Fe-Pt-Pd-Ni compound Fe2Pt2PdNi [P4mm] by DFT-LDA -> formation energy -0.1 eV per atom